Simulation summary

AlGaP2 [P-4m2], -2% biaxial strain in the (001) plane
functional: GGA-PBEsol
electron effective mass m*: 0.35 m0

double perovskite LiO6ReSr2 [Fm-3m], [111] axis strained by +3%, remaining dimensions unchanged
functional: r2SCAN+SOC
electron effective mass m*: 1.06 m0

defect chalcopyrite Ga2Se4Zn, +1% (001) biaxial strain
functional: GGA-PBE
electron effective mass m*: 0.13 m0

Al2AsP [R3m]
functional: revPBE+D3(BJ)
electron effective mass m*: 0.32 m0

gallium aluminum nitride (GaAlN2) [P3m1], biaxially strained by +1% in the (0001) plane, cell otherwise fixed
functional: GGA-PBE
electron effective mass m*: 0.22 m0

AlLuO7Si2 [C2/c], using the LuScSi2O7 cell parameters
functional: GGA-PBEsol
electron effective mass m*: 0.41 m0

CO6Si2 [C2], +1.2% uniaxial deformation along [010]
functional: DFT-LDA
electron effective mass m*: 0.55 m0

O5SbTa [P2/m], +2.4% (001) biaxial strain
functional: GGA-PBEsol
electron effective mass m*: 0.25 m0

Sc2In2Al3N7 [Cm]
functional: GGA-PBEsol
remark: doubtful
electron effective mass m*: 0.63 m0

scandium tantalum oxide (ScTaO4) [I-4m2], [100] axis strained by +3%, remaining dimensions unchanged
functional: r²SCAN
electron effective mass m*: 0.53 m0

AsCaIMg [Pmm2]
functional: GGA-PBEsol
electron effective mass m*: 0.20 m0

CuH2NaTe2 [Pccm]
functional: GGA-PBE
remark: doubtful
electron effective mass m*: 0.36 m0